r²SCAN gives rhombohedral In3Ga4P6As (space group R3m) a theoretical band gap of 1.10 eV.

HSE12s predicts that monoclinic Ta2Nb3W (space group Cm) has a theoretical band gap of 0.00 eV.

HSEsol predicts that tetragonal ordered NbW0.5Mo0.5 (space group P4mm) has a theoretical band gap of 0.00 eV.

HISS predicts that tetragonal AuIn4AlTe8 (space group P-42m) has a theoretical band gap of 1.29 eV.

r²SCAN0 gives tetragonal Cs2TaOBrCl4 (space group I4mm) a theoretical band gap of 4.51 eV.

DFT-LDA gives tetragonal Cu3Al (space group P4/mmm) a theoretical band gap of 0.00 eV.

LDA+SOC predicts that tetragonal Sr2SeF2 (space group I4/mmm) has a theoretical band gap of 2.75 eV.

GGA-PBEsol gives CsGaS2-mC16 (space group C2/c) a theoretical band gap of 3.16 eV.

HSE gives chalcopyrite MgGeP2 a theoretical band gap of 2.13 eV. In the lab, MgGeP2 (sphalerite, F-43m) shows a band gap of 2.0 eV.

SCAN predicts that tetragonal CdCu2Zn4 (space group I4/mmm) has a theoretical band gap of 0.00 eV.

r²SCAN50+SOC gives Li7TaO6 (space group R3) (+2.4% uniaxial strain along [0001], other dimensions held) a theoretical band gap of 9.42 eV.

DD-RSH-CAM gives tetragonal Ba2HfSe4 (space group I4/mmm) (biaxial ε∥ = +0.5%, (001) plane) a theoretical band gap of 1.37 eV.